Formula, Space group, Functional, Mean Bader charge on titanium atoms [e], Mean Bader charge on vanadium atoms [e], Mean Bader charge on carbon atoms [e]
VTiC, P3m1, DFT (r2SCAN), 1.28, 0.62, -1.90